Calculated properties

We ran r2SCAN meta-GGA on Hf2ON2 (P1) and found that its static permittivity is 24.7. When CMnPaSb (P4/nmm) (temperature: 300) is calculated with HSE06 hybrid DFT (remark: without scattering by spins, k-mesh untested), the lattice thermal conductivity in its best direction at 300 K by the Boltzmann equation in HSE06 is 9.07 W/(m K), the mean lattice thermal conductivity with one isotope of each element at 300 K by the Boltzmann equation in HSE06 is 6.69 W/(m K), the lattice thermal conductivity along a at 300 K by the Boltzmann equation in HSE06 is 9.07 W/(m K), the lattice thermal conductivity along b at 300 K by the Boltzmann equation in HSE06 is 9.07 W/(m K) and the lattice thermal conductivity along c at 300 K by the Boltzmann equation in HSE06 is 1.77 W/(m K). When BaPt₃Zn₂ (P6/mmm) (spin-orbit: if heavy) is calculated with the Boltzmann equation for a metal (on r2SCAN's electron-phonon coupling, with PBEsol's spin-orbit correction), the phonon-limited resistivity at 300 K in r2SCAN, with any correction for spin-orbit coupling is 12.50 μΩ cm, the phonon-limited resistivity at 300 K along the best direction is 6.21 μΩ cm, the ratio of the highest to the lowest resistivity by direction is 4.09, the mean free path of electrons at 300 K in r2SCAN, with any correction for spin-orbit coupling is 12.4 nm, the Drude lifetime of the electrons at 300 K in r2SCAN, with any correction for spin-orbit coupling is 16.6 fs and the resistivity at 300 K of a square wire 8 nm wide in r2SCAN, with any correction for spin-orbit coupling is 10.7 μΩ cm. We ran r2SCAN+U+rVV10 on Br₄MgMnPb₂S₂ (P2₁/c) and found that its largest atomic moment is 4.43 μB, its magnetisation is 0.00 T and its lead of parallel spins over the best other order is -22.8 meV per magnetic atom. We ran r2SCAN meta-GGA on Ba₄O₆Zr (R3̄c) and found that its density is 6.05 g/cm³, its energy above competing phases is 53 meV/atom and its cohesive energy is 5.91 eV/atom. When CsCuO (I4/mmm) (temperature: 300) is calculated with HSE06 hybrid DFT, the lattice thermal conductivity in its best direction at 300 K by the Boltzmann equation in HSE06 is 0.86 W/(m K), the mean lattice thermal conductivity with one isotope of each element at 300 K by the Boltzmann equation in HSE06 is 0.82 W/(m K), the share of the heat-carrying phonons' scattering that is by four-phonon collisions at 300 K by the Boltzmann equation in HSE06 is 18.8 %, the free path beyond which half of the heat is carried at 300 K by the Boltzmann equation in HSE06 is 8.0 nm, the lattice thermal conductivity along a at 300 K by the Boltzmann equation in HSE06 is 0.80 W/(m K) and the lattice thermal conductivity along b at 300 K by the Boltzmann equation in HSE06 is 0.80 W/(m K). When NZr (P6₃/mmc) is calculated with r2SCAN+rVV10, the ratio of the second-greatest to the greatest of the three principal plasma energies is 0.47, the share of sunlight that a flat surface absorbs is 52 %, the transmittance of daylight through a film 10 nm thick is 57 %, the plasmonic quality −ε1/ε2 at 633 nm is 0.00, the reflectance at 633 nm is 46 % and the contrast of the reflectance between polarisations at 633 nm is 47 points. When NPTi₂ (P6₃/mmc) (spin-orbit: if heavy) is calculated with phonons alone in r2SCAN, at 300 K, the phonon-limited resistivity at 300 K is 21.28 μΩ cm and the mean free path of electrons at 300 K in r2SCAN, with any correction for spin-orbit coupling is 15.0 nm. When the (110) surface plane of GeSSe (I2₁2₁2₁) is calculated with r2SCAN meta-GGA, the surface energy is 0.42 J/m². We ran r2SCAN meta-GGA on AlOTi₃ (Cmcm) and found that its bulk modulus is 155 GPa. We ran r2SCANh on SrC₂N₄H₂ (C2/c) and found that its calculated least direct gap is 5.39 eV, its calculated band gap with spin-orbit coupling is 5.35 eV, its density is 2.64 g/cm³ and its energy above competing phases is 86 meV/atom. We ran r2SCAN meta-GGA on the (010) surface plane of C₂InY₃ (Cmcm) and found that its surface energy is 1.06 J/m². We ran r2SCAN meta-GGA on Mn4GaAl5 (C2/m) and found that its shear modulus is 68 GPa and its Young's modulus is 165 GPa. When ordered Ag₂Mg₀.₅Cd₀.₅GeTe₄ (P4̄) (temperature: 300) is calculated with r2SCAN meta-GGA, the lattice thermal conductivity in its best direction at 300 K by the Boltzmann equation in r2SCAN is 0.99 W/(m K), the mean lattice thermal conductivity with one isotope of each element at 300 K by the Boltzmann equation in r2SCAN is 0.97 W/(m K), the share of the heat-carrying phonons' scattering that is by four-phonon collisions at 300 K by the Boltzmann equation in r2SCAN is 22.1 %, the free path beyond which half of the heat is carried at 300 K by the Boltzmann equation in r2SCAN is 71.3 nm, the lattice thermal conductivity along a at 300 K by the Boltzmann equation in r2SCAN is 0.99 W/(m K) and the lattice thermal conductivity along b at 300 K by the Boltzmann equation in r2SCAN is 0.99 W/(m K). When Cd2AsI (I-42d) (temperature: 300) is calculated with Boltzmann equation in PET-OMAD, on a structure that the potential relaxed and DFT didn't, the share of the lattice thermal conductivity that is tunnelling between modes at 300 K by the Boltzmann equation in a learned potential is 14.17 %, the share of the heat-carrying phonons' scattering that is by four-phonon collisions at 300 K by the Boltzmann equation in a learned potential is 36.8 %, the free path beyond which half of the heat is carried at 300 K by the Boltzmann equation in a learned potential is 28.3 nm, the lattice thermal conductivity along a at 300 K by the Boltzmann equation in a learned potential is 0.76 W/(m K), the lattice thermal conductivity along b at 300 K by the Boltzmann equation in a learned potential is 0.76 W/(m K) and the lattice thermal conductivity along c at 300 K by the Boltzmann equation in a learned potential is 0.71 W/(m K). When AgGaTe₄Tl₄ (C2) is calculated with HSE06 hybrid DFT, the calculated band gap is 0.99 eV.